Calculated properties

crystal	symmetry	case	functional	remark	result
orthorhombic IrAgSi<sub>2</sub>	Pmn2<sub>1</sub>	cobalt-for-iridium substitution (CoIr), 12.5% Co	vdW-DF	-	DOS within ~0.4 eV of E<sub>F</sub> 0.356 states/eV per atom
cubic cobalt	Fm-3m	nickel on a lattice site (NiCo), 3.7% Ni	GGA-PBEsol	-	DOS within ~0.4 eV of E<sub>F</sub> 1.146 states/eV per atom; spin polarization around the Fermi energy -60.94 %; total spin moment m<sub>s</sub> of the cell 42.4 μB; max. atomic spin moment m<sub>s</sub> 1.614 μB
rhombohedral Li<sub>3</sub>Ga<sub>2</sub>	R-3m	neutral carbon in an interstitial position (C<sub>i</sub>), 35-atom cell	GGA-PBEsol	-	DOS within ~0.4 eV of E<sub>F</sub> 0.209 states/eV per atom
hexagonal Pd<sub>2</sub>As	P-62m	germanium-for-arsenic substitution (GeAs) (site 1 of 2), 16.7% Ge	AM05	-	DOS within ~0.4 eV of E<sub>F</sub> 0.473 states/eV per atom
cubic Si<sub>7</sub>C	P-43m	neutral carbon antisite on the silicon site (CSi) (next to 1 C), 32-atom cell	r²SCAN	-	DOS within ~0.4 eV of E<sub>F</sub> 0.066 states/eV per atom
WCrGe2Si2	Amm2	As substituting for Si (next to 3 Cr, 5 Ge and 2 W), 1 in 12	GGA-PBEsol	-	DOS within ~0.4 eV of E<sub>F</sub> 0.276 states/eV per atom
SnGe6Si	P3m1	-	LDA	-	DOS within ~0.4 eV of E<sub>F</sub> 0.081 states/eV per atom
trigonal HfZr<sub>2</sub>CN<sub>2</sub>	P-3m1	sulfur-for-carbon substitution (SC), 1 in 4	GGA-PBEsol	-	DOS within ~0.4 eV of E<sub>F</sub> 0.295 states/eV per atom
Zr3CN2	I4/mmm	O substituting for N, 25% O	r²SCAN	-	DOS within ~0.4 eV of E<sub>F</sub> 0.270 states/eV per atom
orthorhombic TiTaAl<sub>6</sub>	Cmmm	under +1.5% of biaxial strain in the (001) plane ({110} on the underlying tetragonal axes)	GGA-PBE	-	DOS within ~0.4 eV of E<sub>F</sub> 0.306 states/eV per atom
tetragonal Nb<sub>3</sub>Sb	P4<sub>2</sub>/mmc	under -2.4% of biaxial strain in the (001) plane	GGA-PBE	-	DOS within ~0.4 eV of E<sub>F</sub> 0.557 states/eV per atom
hexagonal AuAg<sub>4</sub>In<sub>3</sub>	P-6m2	cadmium-for-indium substitution (CdIn) (next to 12 In), 1 in 12	PBE+D4	doubtful	DOS within ~0.4 eV of E<sub>F</sub> 0.305 states/eV per atom